Calculated properties

single Nb atom on unsupported 1H-phase MoS$_2$ monolayer with one substitutional O at an upper-face S site, at the saddle point for penetration through the sheet
functional: r2SCAN+rVV10
shortest Nb–Mo interatomic distance: 2.52 Å
sheet deformation energy: 7.73 eV